Calculated properties

According to PBEsol, Ba2AlTaO6 in #123 ((001) in-plane biaxial strain of +1%) (remark: doubtful) has a static k value of 48.0.
Experiment gives unstrained ZnS (phase not stated) a static permittivity of 8.3 (bulk value). According to PBE, 2H-ZnS ((0001) in-plane biaxial strain of -1%) has a static k value of 9.0.
According to PBEsol, ordered Mg0.5Zn0.5O in #166 (uniaxial strain ∥ [0001]: -2.25%) has a static k value of 15.4.
According to PBEsol, MgCd3Zn2S6 in #156 has a static k value of 9.1.